Computed values

CsI2 in No. 12 / CAM-B3LYP / bulk modulus K 6 GPa
N5Ta3V2 in No. 187 / r2SCAN / near-Fermi-level density of states (DOS, window half-width ≈ 0.4 eV) 0.094 states/eV per atom